First-principles data

According to GGA-PBEsol, the neutral V_Zn defect (site 1 of 3) in CdHgS5Zn3 (Cm) (30 atoms per supercell) (remark: doubtful: the moment doesn't fit the electron count, so bands are partly filled on this k-mesh) has a total spin moment m_s of the cell of 0.805 μ_B and a largest local magnetic moment (spin contribution) of 0.079 μ_B.